Computed values

With HSE06 ΔSCF on r2SCAN geometries, we obtain for an O atom (neighbours Ga at 1.82 Å (which has 4 O), Ga at 1.85 Å (4 O), In at 2.15 Å (5 O); 3.75 Å from the defect) at an O vacancy (charge +2; the missing O was bonded to 1 In, 1 Ga and 2 Zn; nearest metals Zn at 1.9 Å, Ga at 2.2 Å, In at 2.6 Å, Zn at 2.7 Å and Zn at 3.0 Å) in low-density a-InGaZnO4 (ρ = 4.75 g/cm³) (remark: not checked against measurements; a learned potential made the glass; includes a lasting rearrangement of the glass; without the cell's charged background, about 0.2 eV higher per unit of positive charge) a core-level O 1s binding-energy shift (relative to its element's mean in the defect-free film) of 0.24 eV.
Calculations on Ca on Hf's site next to Nb on Hf's site in monoclinic HfO2 in P21/c (charge -1, atom: Nb with 7 O at 1.87 to 2.28 Å, part of the defect) with r2SCAN yield a Bader charge of Nb (ground state) of 2.81 e.
With r2SCAN, we obtain for vacant N site near the boundary between Al2SiO5 and GaN(0001) (6.2 Å into the GaN from interface 2, the N face, (000-1), of GaN against Al2SiO5, total charge +1, reaction: the N vacancy + H2 → 2 H on its cations) (remark: one path at one site in one model; the H2 is bound to the site; the start was held apart, and is no minimum; a doubtful saddle; no saddle lies above both ends; only H's modes are counted; not checked against measurements) a zero-point correction to the forward barrier (with hydrogen) of 0.000 eV, a zero-point correction to the forward barrier (with deuterium) of 0.000 eV, a zero-point correction to the reverse barrier (with hydrogen) of 0.045 eV, a zero-point correction to the reverse barrier (with deuterium) of 0.032 eV, a zero-point correction to the reaction energy (with hydrogen) of -0.045 eV and a zero-point correction to the reaction energy (with deuterium) of -0.032 eV.
Calculations on the ligand transfer F* + CH3COOH → CH3COO* + HF, which hands CH3COO to a top Si atom (originally bonded to 3 O and 1 F) on α-cristobalite SiO2(101) with 4.9 F per nm² (1.63 nm² cell) with transition-state theory on rev-vdW-DF2//r2SCAN+rVV10 (remark: r2SCAN+rVV10 missed its lab check on barriers) yield a log10 of the rate of crossing the barrier in s⁻¹ (from the gas at 1 Torr, per free site, 150 °C) of -5.9, a log10 of the rate of crossing the barrier in s⁻¹ (from the gas at 1 Torr, per free site, 250 °C) of -4.7, a log10 of the rate of crossing the barrier in s⁻¹ (from the gas at 1 Torr, per free site, 350 °C) of -3.9, a log10 of the rate constant of crossing the barrier in s⁻¹ (from the adsorbed state, 150 °C) of 1.3, a log10 of the rate constant of crossing the barrier in s⁻¹ (from the adsorbed state, 250 °C) of 3.2 and a log10 of the rate constant of crossing the barrier in s⁻¹ (from the adsorbed state, 350 °C) of 4.5.
Calculations on an O atom (bonded to 4 Zn; 3.21 Å from the defect) at an O vacancy holding two H (charge +2; as one H on metal and a hydroxyl; the missing O was bonded to 1 Ga and 3 Zn; nearest metals Zn at 1.7 Å, Zn at 2.0 Å, Zn at 2.9 Å, Ga at 3.0 Å and Zn at 3.1 Å) in amorphous Ga-Zn-O with Ga:Zn = 1:2 with LAK on r2SCAN geometries (remark: such values missed their lab check; a learned potential made the glass; includes a lasting rearrangement of the glass) yield a quadrupole coupling C_Q of ¹⁷O of 2.65 MHz.
Calculations on GaMe3 adsorbed on Ge(111), with one H on each top Ge atom (coverage 0.80 per nm², intact) with RPBE-D3//r2SCAN+rVV10 (remark: not checked against measurements) yield an adsorption energy (negative if bound) of -0.39 eV.
Calculations on a Ga atom (bonded to 4 O at 1.82 to 1.88 Å) in a-InGaZnO (In:Ga:Zn = 1:1:2) (defect-free, quenched sample 8) with r2SCAN (remark: such values missed their lab check; a learned potential made the glass) yield a quadrupole coupling C_Q of ⁷¹Ga of -17.2 MHz and a field-gradient asymmetry η of 0.49.
With r2SCAN molecular dynamics, we obtain for the recoil ejection of H from the surface of Si0.5Ge0.5(100)-2×1:H (one per dimer atom) + O (19.6 per nm²) (kick along the outward normal to the H atom, which has 1 H-O bond to the surface and lies 0.63 Å below the highest atom, 1.22 nm² cell at 0 K, one trajectory after a recoil of 5.672 eV) a greatest force pulling the H back of 6.10 eV/Å, a rise of the H at the greatest force of 0.44 Å, an angle of its flight from the normal (as the H comes clear) of 42 degrees, a kinetic energy of its lateral motion (as the H comes clear) of 0.17 eV, a kinetic energy of the slab (as the H comes clear) of 0.26 eV and a largest displacement in the slab (as the H comes clear) of 0.17 Å.
With rev-vdW-DF2//r2SCAN+rVV10, we obtain for the reaction N-H* + BCl3 → N-BCl2* + HCl (first ligand exchange) on TiN(111) where the next N layer is entirely NH (0.93 nm² cell) (remark: r2SCAN+rVV10 missed its lab check on barriers) an activation barrier (from the adsorbed state) of 0.78 eV, a transition-state energy (relative to the separated reactants) of -0.05 eV, a reverse barrier (from the adsorbed products) of 1.03 eV and an overall barrier (largest rise from any state to a later one, desorption included) of 0.78 eV.
Calculations on one impact of a neutral 35 eV Ar atom on F/Si(100) at a coverage of 13.5 atoms/nm² (starting from the clean p(2×2) buckled-dimer surface) (incident along the normal, on a line that passes 0.72 Å from F 1.0 Å above the top and 1.81 Å from Si 0.2 Å below the top, slab at 0 K, depths below the host's highest atom, negative above it) with r2SCAN molecular dynamics (remark: one trajectory, not a mean) yield a kinetic energy of the projectile (at 1 fs) of 35.01 eV, a kinetic energy of the projectile (at 6 fs) of 34.89 eV, a kinetic energy of the projectile (at 11 fs) of 33.40 eV, a kinetic energy of the projectile (at 16.4 fs) of 24.53 eV, a kinetic energy of the projectile (at 18.8 fs) of 18.63 eV and a kinetic energy of the projectile (at 23.3 fs) of 12.89 eV.
With PBEsol ΔSCF on HSE06 geometries, we obtain for a Ga atom (bonded to 4 N at 1.95 to 1.96 Å; 3.4 Å from the defect's centre; 4.2 Å into the Al0.25Ga0.75N from the interface at the Ga face (0001) of GaN) (the lower in binding energy of 2 such) at interstitial H (charge +1; 5.3 Å into the Al0.25Ga0.75N from the interface at the Ga face (0001) of GaN) in a stack of Al0.25Ga0.75N coherently grown on (0001)-oriented GaN (remark: atoms' shifts narrowly missed their lab check; one small model of the interface; the alloy is an ordered stand-in; includes this model's interface dipole) a core-level Ga 2p binding-energy shift (relative to the mean line inside the GaN without the defect) of 0.40 eV, an initial-state part of the Ga 2p shift (relative to the mean line inside the GaN without the defect) of 0.35 eV and a final-state (screening) part of the Ga 2p shift (relative to the mean line inside the GaN without the defect) of 0.05 eV.
Calculations on a Pca2_1 Hf0.5Zr0.5O2(111) ferroelectric capacitor with Ir(111) electrodes under short-circuit boundary conditions (6 cation planes thick, ordered alloy, fcc Ir strained to fit the film, abrupt single-domain model, polarization counted from cubic fluorite, with 1/2 O removed and 1/2 N added for each outermost cation at its top interface) with PBEsol on r2SCAN+rVV10 geometries (remark: not checked against measurements; such voltages were far off in lab checks, mostly with the wrong sign) yield a built-in voltage (top electron barrier minus bottom, at zero displacement field) of -0.29 V.
With ωB97M-V/SMD//B3LYP-D4, we obtain for the aqueous cleavage of the Ti-O bond of Ti(OH)3-OTi(OH)3 (a cluster model of TiO2) by HF2⁻ (3 further explicit waters, etchant at 1 mol/L, a path on which the metal first binds the new group) (remark: this method missed its lab check; the metal has fewer neighbors than in many solids, so may react far more easily than its film; the metal may hold too few waters; ωB97M-V's barriers on metals are below measured ones; forms with a further bridge, which can be much lower, were left out) a gas-phase electronic part of the Gibbs energy barrier at 25 °C of 88.7 kJ/mol, a continuum solvation part of the Gibbs energy barrier at 25 °C of -53.6 kJ/mol, a zero-point part of the Gibbs energy barrier at 25 °C of -5.6 kJ/mol, a thermal enthalpy part of the Gibbs energy barrier at 25 °C of 0.6 kJ/mol and an entropic (-TΔS) part of the Gibbs energy barrier at 25 °C of -0.4 kJ/mol.
Calculations on a nickel interstitial (Ni_{i}) in cubic ordered ZnSe0.25S0.75 in P-43m, No. 215 (an ordered alloy) with DD-RSH-CAM (remark: a lower state may be missing; this method missed its lab check on levels) yield a zero phonon line (electron capture at charge +2) of 1.93 eV, a relaxation energy (electron capture at charge +2) of 0.44 eV, an emission peak if radiative (electron capture at charge +2) of 1.49 eV and an emission width at 300 K (electron capture at charge +2) of 0.37 eV.
Calculations on the aluminum-niobium pair (Al_{Sn}–Nb_{Sn}) in rutile SnO2 (charge +1, spin 1/2, about Cs symmetry, nucleus: O with 1 Al at 1.93 Å and 2 Sn at 2.10 Å, 2.69 Å from the atom with the most spin, mean of 2 alike) with r2SCAN on HSE06 geometries yield a quadrupole coupling eQVzz/h of ¹⁷O of 5.08 MHz and a net spin on the atom (in its Voronoi cell) of 0.074 electrons.
Calculations on anatase TiO2 with boron replacing 3 of the titanium atoms and 1 boron interstitial in every 16 formula units (lowest arrangement found, stress-free, space group P1) with DD-PBE0 on r2SCAN+rVV10 geometries (remark: not checked against measurements) yield a calculated band gap of 4.39 eV.
With rev-vdW-DF2, we obtain for an ordered monolayer of the amine C4H11N (R-NH2 → RNH2*, R = butyl) on clean iridium (111) surface (5.24 molecules per nm², 1 per cell) (remark: not checked against measurements; a thicker slab probably binds a little more strongly) a reaction energy per molecule (from the uncoated surface and the gas, negative if favourable) of -1.26 eV and a reaction energy per area (from the uncoated surface and the gas, negative if favourable) of -6.6 eV/nm².
Calculations on Ta on Zr's site next to interstitial H in monoclinic ZrO2 in P21/c (charge +1, spin 1/2, about C1 symmetry, nucleus: Zr with 7 O at 2.05 to 2.28 Å, 3.43 Å from the atom with the most spin) with r2SCAN on HSE06 geometries (remark: hardly checked against measurements for such a metal; this charge is never the stable one; the isotropic part is numerically unsure by about 3 MHz; the isotropic part lacks core polarization; in a test radical the isotropic part was over 25% off the all-electron value) yield an isotropic ⁹¹Zr hyperfine coupling a of -3.25 MHz.
Calculations on the reaction SiH2I2* → SiH2I* + I* on Si-terminated tetragonal MoSi2(112) precovered with 8.1 Cl per nm² (1.24 nm² cell) with r2SCAN+rVV10//rev-vdW-DF2 (remark: not checked against measurements; the surface itself rearranges; the layer rearranges into a higher form than its reference, and a lower one may exist; the layer rearranges into a lower form than its reference; the layer has a lower arrangement that the search missed; may include a further rebuilding of the surface) yield a reaction energy (each species adsorbed separately) of 1.19 eV.
With rev-vdW-DF2, we obtain for a 3-layer stack of InSe in AbbA BaaB AbbA stacking (sites lettered from the bottom, anions in capitals) (remark: not checked against measurements; sensitive to the choice of valence shells) an interlayer binding energy (per interface) of 15.51 meV/Å².
Calculations on (Al, Si)-codoped HfO2 in the antipolar Pbca structure (12.5% and 6.25% cation substitution, respectively, with compensating vacancies at 3.12% of O sites) (stress-free, one quasi-random Hf26Al4Si2O62 cell) with r2SCAN+rVV10 (remark: not checked against measurements) yield a shortest edge of the pseudocubic cell of 4.940 Å, a middle edge of the pseudocubic cell of 5.012 Å and a longest edge of the pseudocubic cell of 5.144 Å.
With r2SCAN, we obtain for an In atom (bonded to 5 O; to 6 O without the defect; 2.25 Å from the defect) at an O vacancy (charge 0; the missing O was bonded to 4 In; nearest metals In at 1.7 Å, In at 2.2 Å, In at 2.3 Å, In at 2.6 Å and In at 3.8 Å) in amorphous-phase In2O3 (remark: not checked against measurements; a learned potential made the glass; it may ionize in a larger cell; includes a lasting rearrangement of the glass; with the core hole its sign may differ) an initial-state In 1s binding-energy shift (relative to its element's mean in the defect-free film) of 0.43 eV and an initial-state In 1s binding-energy shift (relative to the same atom without the defect) of 0.31 eV.
Calculations on the etch step *TiF + HCl(g) → *TiF-Cl + H (on 1 O) (HCl splitting its H-Cl bond) on fluorinated anatase TiO2(001) carrying 4.7 atop F per square nanometre (1.28 nm² cell) with RPBE//r2SCAN+rVV10 (remark: not checked against measurements; a higher saddle may lie on the way; the saddle covers only a later part of the step; the saddle covers only part of the step) yield a reverse barrier of 0.55 eV.
Calculations on the reaction Al(C2H5)(Cp)* → Al(C2H5)* + (Cp)* on Al/Ru-terminated RuAl(110) with harmonic transition-state theory on optB88-vdW//rev-vdW-DF2 (remark: the same calculation in rev-vdW-DF2 missed its lab check on barriers; an adsorbate's ring lies on the surface, and has nearly left its metal) yield a log10 of the forward rate constant in s⁻¹ (200 °C) of 11.8, a log10 of the forward rate constant in s⁻¹ (300 °C) of 12.1 and a log10 of the forward rate constant in s⁻¹ (400 °C) of 12.3.
With PBE0-D3(BJ) on r2SCAN+rVV10 geometries, we obtain for the reaction Si-CH3 + H2S → Si-SH + CH4 of one molecule with one Si-CH3 bond in amorphous organosilicate dielectric (SiCOH) averaging 0.33 methyl groups per silicon atom (simulated as Si30C10O55H30) (at one 1.83 Å bond picked as typical, with the attacked Si bonded to 3 O and 1 C, and the leaving C to 3 H and 1 Si at angles of 110°, 111° and 112° to the bond) (remark: not checked against measurements; the glass is a bond-switching model) an energy of the molecule beside the bond before it reacts (relative to the free gas and the empty glass) of -0.46 eV.
With r2SCAN, we obtain for a Ga atom (bonded to 4 O; 3.78 Å from the defect) at an O vacancy holding one H (charge +1; as H on metal; the missing O was bonded to 2 In, 1 Ga and 1 Zn; nearest metals Zn at 2.0 Å, In at 2.2 Å, In at 2.3 Å, Ga at 2.5 Å and In at 3.3 Å) in a-InGaZnO (In:Ga:Zn = 1:2:1) (remark: not checked against measurements; a learned potential made the glass; without the cell's charged background, about 0.2 eV higher per unit of positive charge; with the core hole its sign may differ) an initial-state Ga 1s binding-energy shift (relative to its element's mean in the defect-free film) of -0.44 eV and an initial-state Ga 1s binding-energy shift (relative to the same atom without the defect) of -0.24 eV.
Calculations on a surface F atom (bonded to Si, and to Al of the adsorbate; level with the adsorbate-free surface's top heavy atom) beside intact adsorbed AlMe2(OiPr) on β-Si3N4 (0001) surface holding 6.0 F atoms and 6.0 NH species per nm² (coverage 0.67 per nm²) with r2SCAN ΔSCF on r2SCAN+rVV10 geometries (remark: its lab check passed, but had no case like this; at best metastable, as a reacted form is lower) yield a core-level F 1s binding energy (from the vacuum level of the adsorbate-free surface, calibrated to one measured line) of 692.89 eV.
Calculations on an O atom (bonded to 2 In, 1 Ga and 1 Zn; 3.00 Å from the defect) at interstitial H (charge -1; as a hydroxyl; nearest metals Zn at 2.3 Å, Zn at 2.4 Å, In at 2.6 Å, Ga at 2.6 Å and Ga at 2.7 Å) in a-InGaZnO (In:Ga:Zn = 2:3:1) with HSE06 on r2SCAN geometries (remark: such values missed their lab check; a learned potential made the glass; metals trap two of the electrons, and in HSE06 such forms are almost never as stable as charge +1; includes a lasting rearrangement of the glass) yield a quadrupole coupling C_Q of ¹⁷O of -2.24 MHz.
With HSE06 on r2SCAN geometries, we obtain for AlN (P63mc) with Se on 2.78% of the N sites (1.3×10²¹ cm⁻³) (periodic array of neutral dopants, at the undoped r2SCAN lattice, site symmetry m, no spin-orbit coupling) (remark: not checked against measurements) a band velocity relative to the undoped band's (corrected for the array's band folding, conduction band, at the level that one electron per dopant would reach) of 0.93, a spectral weight kept by the unfolded band (conduction band, at the level that one electron per dopant would reach) of 77 %, a share of the band on Se (conduction band, at the level that one electron per dopant would reach) of 1.7 % and a share of the band on the replaced atom before doping (conduction band, at the level that one electron per dopant would reach) of 0.9 %.
Calculations on a surface Zn atom (bonded to 2 F and O, and to Cl of the adsorbate; 1.4 Å below the adsorbate-free surface's top heavy atom) beside intact adsorbed HfCl4 on fluorinated wurtzite ZnO(10-10) with 11.9 F per nm² (coverage 0.75 per nm²) with PBEsol ΔSCF on r2SCAN+rVV10 geometries (remark: its lab check passed, but had no case like this; the surface is metastable, as it has a lower form; at best metastable, as a reacted form is lower; a bond of the surface opens) yield a core-level Zn 2p3/2 binding-energy shift (relative to the substrate's own line) of 1.10 eV.
With r2SCAN, we obtain for the 102 O atoms in a-InGaZnO (In:Ga:Zn = 1:4:1) (defect-free, quenched sample 4) (remark: not checked against measurements; a learned potential made the glass) a standard deviation over atoms of the initial-state O 1s shift of 0.41 eV, a lowest initial-state O 1s binding-energy shift (relative to their mean) of -0.86 eV and a highest initial-state O 1s binding-energy shift (relative to their mean) of 0.89 eV.
Calculations on an O atom (bonded to 1 H at 1.03 Å and 2 Si at 1.72 to 1.74 Å; bonded to the added H; 3.4 Å into the amorphous SiO2 from the interface) at interstitial H (charge +1; 4.1 Å into the amorphous SiO2 from the interface) in a stack of amorphous SiO2 on an amorphous InGaZnO4 substrate with HSE06 ΔSCF (remark: atoms' shifts narrowly missed their lab check; one small model of the interface) yield a core-level O 1s binding-energy shift (relative to the same atom without the defect) of 3.19 eV.